NF3 (space group Fd-3), (100) surface plane
functional: r²SCAN+rVV10
surface energy σ: 0.04 J m⁻²

Cu3Al13O26H10 (space group R-3m)
functional: HSE
calculated min. direct gap: 4.00 eV

BaPb3Fe2Nb2O12 (space group P4_2nm)
functional: r²SCAN+U
magnetization M: 0.00 Bohr magnetons per atom

intermetallic PtAu4 (space group I4/m), (231) surface plane
functional: r²SCAN
work function Φ: 5.24 eV

intermetallic SrNiAl3 (space group I4mm)
functional: r²SCAN
calculated density: 3.83 g/cm3
energy relative to the most stable decomposition products: 126 meV per atom
cohesive energy: 3.78 eV/atom
N(EF): 0.49 per eV per atom

CrTiO2N (space group Cc), temperature: 300
functional: Boltzmann equation in r²SCAN
remark: without scattering by spins
mean κ_lat at T = 300 K obtained by solving the phonon Boltzmann equation with r2SCAN force constants: 19.34 W m-1 K-1
lattice thermal conductivity along the least conductive direction at 300 K (BTE, r2SCAN): 18.66 W m-1 K-1
anisotropy factor κ_lat(max)/κ_lat(min) at T = 300 K from the BTE with the r2SCAN meta-GGA: 1.09

copper nickel fluoride CuNi8F24 (space group P1)
functional: r²SCAN
shear modulus of elasticity: 39 GPa
elastic modulus: 96 GPa

chromium oxide CrO2 (space group Pbcn)
functional: r²SCAN
shear modulus of elasticity: 128 GPa
elastic modulus: 326 GPa

Na2CuSbSe4 (space group I-42m)
functional: HSE
calculated min. direct gap: 1.32 eV
calculated Eg^SOC: 1.22 eV
calculated density: 3.98 g/cm3
energy relative to the most stable decomposition products: 73 meV per atom

lutetium tungsten carbide LuWC2 (space group R-3m)
functional: r²SCAN
bulk modulus: 257 GPa

gadolinium copper oxide GdCuO2 (space group I4_1/amd)
functional: HSE
calculated VBM–CBM gap: 3.08 eV

SmReCo (space group Imma), (301) surface
functional: r²SCAN
surface energy σ: 1.82 J m⁻²

NH4AlGeO4 (space group Pna21)
functional: G0W0 from r²SCAN (with r²SCAN's spin-orbit coupling added)
calculated lowest direct G₀W₀ quasiparticle gap including SOC: 7.41 eV
calculated offset of the smallest direct gap above the band gap in G0W0 with SOC: 0.00 eV

MgAl2SiN4 (space group P2_1)
functional: DD-r²SCANH
calculated VBM–CBM gap: 6.20 eV

indium tin selenide In2SnSe (space group I-42d)
functional: HSE
volume per atom: 33.1 Å³/atom

SnGeTe2 (space group R3m), temperature: 300
functional: Boltzmann equation in PET-MAD, on a structure that the potential relaxed and DFT didn't
isotropic average of the lattice thermal conductivity κl at 300 K from MLP-based BTE calculations: 1.64 W m-1 K-1
lattice thermal conductivity along the most conductive direction at 300 K from the Boltzmann transport equation with a machine-learned potential: 1.88 W m-1 K-1
phonon thermal conductivity κph in the direction where it is lowest, from the Boltzmann equation with an ML potential at 300 K: 1.16 W m-1 K-1
max-to-min anisotropy ratio of the phonon thermal conductivity at 300 K from BTE calculations with a machine-learned force field: 1.63
Tr(κL)/3 of the isotope-pure crystal at 300 K from the phonon Boltzmann equation with an ML interatomic potential: 1.66 W m-1 K-1
MLIP-BTE average phonon linewidth normalized by frequency at 300 K: 2.89 %